First-principles data

LaCuF6 (R-3m), on the lattice of AcCuF6 by mBJ → net magnetic moment μ 0.25 Bohr magnetons per atom
V2Ir5Mn (Amm2, orthorhombic), with the lattice vectors of Ta2Ir5Mn by PBEsol → net magnetic moment μ 0.24 Bohr magnetons per atom
CoPtPd2 (Pmm2, orthorhombic) by PBEsol → net magnetic moment μ 0.74 Bohr magnetons per atom
Co2Cu2Ni3 (Cm) by HSE06 (remark: doubtful: the cell isn't fully relaxed) → net magnetic moment μ 0.95 Bohr magnetons per atom